Cd4CsP3 (R-3m) by PBE0 => calculated band gap 1.23 eV
Na3B2Ta2NbO12 (Amm2) by r2SCAN => electron effective mass 0.72 m_e
TiZrCN (P4/mmm) by PBEsol => formation energy -1.43 eV/atom
LiBe2BO3F2 (R32) by SevenNet-l3i5 (machine-learned potential) => formation energy -2.74 eV/atom
ordered W0.5Mo0.5Sb (P-6m2), (10-10) in-plane biaxial strain of -0.8% by r2SCAN => density of states within about 0.2 eV of the Fermi level 0.431 states/eV per atom, mean Fermi velocity 5.672 10⁵ m/s
InSbSTe2, freestanding sheet, at the lattice parameters of BiSbSTe2 by LDA (remark: doubtful) => electron affinity 5.47 eV
GeSi5C5Sn (Cm) by MACE-MPA-0 (machine-learned potential) => bulk modulus 145 GPa
ZnTlGaO4 (R3m) by vdW-DF-cx (remark: doubtful) => hole mass (harmonic mean over directions) 1.964 m_e